Simulation summary

crystal & symmetry & system & functional & computed lowest direct bandgap [eV] \\
\hline
Ge2N2O & Cc & (010) surface, 8.1 Å film & HSE06@PBE & 3.163 \\